Computed values

[DFT-PBEsol] SrCa2As2 (P-3m1) (remark: without LO-TO splitting): maximum zone-center phonon frequency (no LO-TO splitting) = 216 1/cm
[PET-MAD-S 1.6 (machine-learned potential)] Pt4AuCu (P4/mmm, tetragonal): single-crystal elastic constant C44 = 45.68 GPa, Poisson's ratio (Voigt–Reuss–Hill average) = 0.380, longitudinal sound speed in the polycrystalline material = 3.745 km s⁻¹, speed of sound (shear waves, polycrystal) = 1.647 km s⁻¹, elastic Debye temperature θD = 223.9 K
[DFT-HSE06] Ti2CoAl8 (P4/mmm, tetragonal) (remark: doubtful: it includes the strain energy of another functional's geometry): heat of formation = -0.4 eV atom⁻¹
[DFT-r2SCAN] LaTlSSe (P-6m2): lowest zone-center optical phonon frequency (negative if imaginary) = 31.72 1/cm, direction-averaged optical dielectric constant = 6.595, direction-averaged n(0) = 2.568, ne − no = 0.045
[DFT-PBEsol] BaZnO2 (R-3m, rhombohedral), 3 GPa: a-axis length = 3.969 Å, lattice parameter c = 18.11 Å, calculated density = 4.731 g/cc, mean nearest-neighbour (NN) spacing = 1.961 Å, minimum first-shell distance around O = 1.740 Å, largest O–ligand distance in the first coordination shell = 1.740 Å
[DFT-r2SCAN] Ba3CaAu (Pm-3m, cubic): electron-phonon coupling constant λ = 0.211, electron mean free path at 300 K = 9.168 nm
[DFT-PBEsol] RbIrSe2 (R-3m, rhombohedral): atomic volume = 23 Å³ per atom
[HSE12] ordered Sn0.25Si0.75 (P2/m, monoclinic): theoretical band-gap energy = 0.8 eV
[DFT (LDA)] CrRu2In (R-3m, rhombohedral) (remark: not the ground state): magnetic moment = 0.0 μB/atom
[optB88-vdW] NaSrInF6 (P312, trigonal), in the unit cell of NaSrGaF6: lowest zone-center optical phonon frequency (negative if imaginary) = -46.40 1/cm
[DFT (LDA)] SrIn2I4 (C2/m, monoclinic): atomic volume = 38 Å³ per atom
[DFT-r2SCAN] InSnO2 (R-3m, rhombohedral): theoretical band-gap energy = 0.0 eV
[DFT-PBEsol] SrCl4 (P-1): heat of formation = -1.5 eV atom⁻¹
[HISS+SOC] NaCuC2 (P4/mmm, tetragonal) (remark: without LO-TO splitting): maximum zone-center phonon frequency (no LO-TO splitting) = 2109 1/cm
[DFT-HSE06] Y2RuZn2 (I4/mmm, tetragonal), in the unit cell of Sc2RuZn2: DOS near EF (about ±0.2 eV) = 0.271 states/eV per atom
[GW (G0W0 from r2SCAN)] SnGeSi4 (P3m1), at 2 GPa: theoretical band-gap energy = 0.7 eV